First-principles data

formula & symmetry & case & theory & magnetic moment [μB per atom] \\
\hline
NbMoRuCo & F-43m & -1.2% uniaxial strain along [111] & DFT-PBEsol & 0.1 \\
RhNi4 & I4/mmm & +2% biaxial strain in the (001) plane & DFT-PBEsol & 0.6 \\